1. AlF3, Al primary knock-on atom (PKA), 176-atom α-AlF3 supercell at 0 K, 6-fold F-coordinated recoil atom, v ∥ [-0.73 1 -0.27 0.68], 43° to the nearest bond, b = 0.8 Å for the F atom 3.6 Å ahead: r2SCAN molecular dynamics (remark: not checked against measurements; from the kinematics of one head-on collision with a free atom) minimum incident H ion energy to transfer the threshold displacement energy (any surviving defect) 205 eV, minimum incident He ion energy to transfer the threshold displacement energy (any surviving defect) 63.1 eV, minimum incident B ion energy to transfer the threshold displacement energy (any surviving defect) 34.8 eV, minimum incident F ion energy to transfer the threshold displacement energy (any surviving defect) 29.3 eV, minimum incident Ar ion energy to transfer the threshold displacement energy (any surviving defect) 29.5 eV, minimum incident As ion energy to transfer the threshold displacement energy (any surviving defect) 36.5 eV
2. AlAs in F-43m, no. 216, Al primary knock-on atom (PKA), [1 1 0.17] knock-on in a 144-atom cell at 0 K, 4-fold coordinated by As, launched 28° from the vector to a bonded neighbour, initial line of flight passing 0.5 Å from the Al atom 4.0 Å ahead: r2SCAN molecular dynamics (remark: not checked against measurements; from the kinematics of one head-on collision with a free atom) minimum incident H ion energy to transfer the threshold displacement energy (any surviving defect) 118 eV, minimum incident He ion energy to transfer the threshold displacement energy (any surviving defect) 36.4 eV, minimum incident B ion energy to transfer the threshold displacement energy (any surviving defect) 20.1 eV, minimum incident F ion energy to transfer the threshold displacement energy (any surviving defect) 16.9 eV, minimum incident Ar ion energy to transfer the threshold displacement energy (any surviving defect) 17.0 eV, minimum incident As ion energy to transfer the threshold displacement energy (any surviving defect) 21.1 eV